| Compound | Symmetry | Case | Functional | Remark | Result |
|---|---|---|---|---|---|
| non-crystalline Ga2O3 | - | O atom (bonded to 3 Ga; 3.48 Å from the defect) at an O vacancy (charge 0; the missing O was bonded to 3 Ga; nearest metals Ga at 1.4 Å, Ga at 1.5 Å, Ga at 2.8 Å, Ga at 3.2 Å and Ga at 3.3 Å) | r²SCAN | such values missed their lab check; a learned potential made the glass | ¹⁷O quadrupolar coupling constant C_Q 4.43 MHz; asymmetry parameter η of the electric field gradient tensor 0.37 |
| HfSiO4 | I41/amd | P on Si's site next to a vacancy of O, charge 0, spin 1/2, about Cs symmetry, nucleus: O with 1 Si at 1.63 Å and 2 Hf at 2.13 to 2.26 Å, 5.68 Å from the atom with the most spin | HSE | this charge is never the stable one | ¹⁷O principal hyperfine coupling constant (smallest in magnitude) -18.6 MHz; intermediate-magnitude principal value of the ¹⁷O hyperfine tensor -18.8 MHz; principal component of A(¹⁷O) with the largest absolute value -21.4 MHz; core contribution to the ¹⁷O Fermi contact term 0.20 MHz |
| glassy Hf2Si2O5N2 | - | reaction Hf-N + HCl → Hf-Cl + H-N of one molecule with one Hf-N bond, at one 2.01 Å Hf–N bond selected for a low transition-state energy, attacked Hf coordinated by 3 O and 2 N, leaving N by 4 Hf at 96°, 103° and 151° to that bond | rev-vdW-DF2 on r2SCAN+rVV10 geometries | the same calculation in r2SCAN+rVV10 missed its lab check on reaction energies; a learned potential made the glass; other bonds change too; the search is unsure in glasses with a metal; the molecule falls apart with no barrier; the attacked bond doesn't fully break | reaction energy relative to the gas-phase molecule and the pristine glass (negative = exothermic) -1.02 eV |
| Re | P63/mmc | free-standing 1.91 nm thick (10-10) film, 16 atomic layers, both faces Re-terminated and cut 0.80 Å above the next layer | r²SCAN | this method missed its lab check on elements' work functions | workfunction ϕ 4.71 eV |
| Li-Hf codoped zincblende AlN with 2.08% and 4.17% of the cations replaced, respectively | - | zero external stress, random alloy modelled by one Al45Hf2LiN48 SQS | r2SCAN+rVV10 | not checked against measurements | a-axis length 4.394 Å |
| cluster of 4 cobalt atoms on the otherwise adsorbate-free (110) face of rutile TiO2 | - | lowest-energy isomer identified, without surface reaction | r2SCAN+rVV10 | this method missed its lab check; an atom lies within the surface; includes the cost of raising sunken adatoms to the surface; includes a change of depth between the clusters; depends on the slab's thickness | detachment energy of one atom to an isolated adatom -0.10 eV |
| 4H-SiC | P63mc | Si on C's site next to interstitial C, 4H polytype, charge +1, spin 1/2, on the quasi-cubic site of C, about Cs symmetry, nucleus: Si with 4 C at 1.85 to 1.88 Å, 2.76 Å from the atom with the most spin, mean of 2 alike | r2SCAN on HSE06 geometries | this charge is never the stable one | spin-up minus spin-down electron count in the atom's Voronoi cell 0.040 electrons |
| wurtzite AlN | P63mc | Ge on Al's site next to S on N's site, charge -1, spin 1/2, about Cs symmetry, nucleus: N with 4 Al at 1.86 to 1.92 Å, 3.11 Å from the atom with the most spin, mean of 2 alike | r2SCAN on HSE06 geometries | in a test radical the isotropic part was over 25% off the all-electron value | ¹⁴N isotropic hyperfine coupling constant 9.14 MHz; ¹⁴N dipolar HFCC A_dip (A∥ = A_iso + 2A_dip) 0.81 MHz |
| perovskite CaTiO3 with 1 Zn for Ca in 8 formula units | - | stress-free, space group Pm, pseudocubic axes a ≤ b ≤ c | GGA-PBEsol | not checked against measurements | unit-cell dimension a 3.782 Å; length of lattice vector b 3.790 Å; c-axis lattice constant 3.841 Å; Vf.u. 55.03 Å³ |
| the reactant complex of the gas-phase insertion MoH2(EtCp)2 + SiH2 → MoH(EtCp)2(SiH3) | - | singlet | PW6B95-D3(BJ)//ωB97X-D3(BJ) | not checked against measurements | relative enthalpy at 298 K (vs. separated reactants) -126.2 kJ/mol |
| amorphous In-Ga-Zn-O (In:Ga:Zn = 2:3:1) | - | O atom (neighbours In at 2.05 Å (which has 5 O), In at 2.16 Å (5 O), In at 2.17 Å (6 O)), quenched sample no. 8, free of defects, convolved with a 1 eV broadening function, energies calibrated on the observed peak of ZnO | r2SCAN with a full core hole | such values missed their lab check; a learned potential made the glass | O K-edge onset energy (σ = 0.25 Mb) 531.17 eV; absorption-weighted mean photon energy ⟨E⟩ at the O K edge from 528 to 548 eV 537.84 eV; photon energy of the 1st of 3 absorption maxima at the oxygen K edge 532.7 eV; O K-edge absorption peak energy (2nd of 3 peaks) 537.1 eV; O K-edge photoabsorption peak location (no. 3 of 3) 538.5 eV |
| H-terminated Si(110) (one H per surface Si atom) | - | etch step F2(g) → F (on a further H) + F (on a further Si), with the surface's Si-H parted, which frees HF (the first reaction of F2 near the Si-H end group's bond of (*Si)(*SiH)2SiH), 1.25 nm² supercell | r2SCAN+rVV10 | this method missed its lab check on barriers; another bond may react more easily; no saddle was found | activation energy Ea referenced to the path's starting point 0.00 eV |
| GeCl4 adsorbed on the clean m-ZrO2(-111) surface | - | coverage 0.75 per nm², reacted: split into GeCl3 (on O and Zr) and Cl (on Zr), 1 Ge-Cl bond opened | HSE06-D3//r2SCAN+rVV10 | not checked against measurements; other products may be lower | adsorption energy with surface reaction, referenced to the gas-phase molecule (exothermic negative) -2.68 eV |
| atomic Ir adsorbed on Ir(111) precovered with 5.8 N per nm² | - | 1.03 nm² cell | rev-vdW-DF2 | - | minimum Ir-Ir bond length between adsorbate and surface 2.56 Å |
| B-N bond hydrolysis of B(NH2)2-NHB(NH2)2 (BN cluster model) in water | - | neat H₂O, associative path, 3 added explicit H₂O | ωB97M-V/SMD//B3LYP-D4 | this method missed its lab check | Gibbs free energy of the product complex relative to the separated reactants at 25 °C -12.0 kJ/mol |
| shorted capacitor of tetragonal (P4mm) BaTiO3 (001) on SrO-ended SrRuO3(001) and under Al(001) | - | 17-cation-plane film with TiO2 terminations, cubic-perovskite SrRuO3 and fcc Al matched to the film in-plane lattice, sharp interfaces, single domain, P pointing toward the bottom interface | LDA on r2SCAN+rVV10 geometries | not checked against measurements; an electrode reconstructed; sensitive to spin; carriers spilled into the film in r2SCAN+rVV10, so barriers and fields reflect a pinned band edge, not the interface | out-of-plane electric field in the film (negative when opposite to the polarization) 1.0 MV/cm |